Simulation summary

When an O atom (bonded to 2 Ga and 1 Zn; 3.43 Å from the defect) at an O vacancy holding one H (charge +1; as H on metal; the missing O was bonded to 2 In and 1 Ga; nearest metals In at 2.0 Å, In at 2.2 Å, Ga at 2.9 Å, Ga at 3.1 Å and Zn at 3.2 Å) in low-density a-InGaZnO<sub>4</sub> (ρ = 5.53 g/cm³) is calculated with r2SCAN (remark: such values missed their lab check; a learned potential made the glass), the ¹⁷O NMR quadrupolar coupling parameter C_Q is -5.10 MHz and the quadrupole asymmetry parameter η is 0.73.